Calculated properties

r²SCAN gives In5Se8 in #119 an a of 7.735 Å and a lattice constant c of 11.95 Å.